[harmonic transition-state theory on optB88-vdW//rev-vdW-DF2] the reaction Mo(CH2CHCH2)Cp(CO)2* + O* → Mo(CH2CHCH2)Cp(CO)* + CO2* on Mo(111) (remark: the same calculation in rev-vdW-DF2 missed its lab check on barriers; an adsorbate's ring lies on the surface, and has nearly left its metal; the barrier may be far too high, as the path may not begin at the reactant's lowest pose; only an estimate, as no saddle converged): log10(k_rev/s⁻¹) at 300 °C, per site at unit coverages = -0.8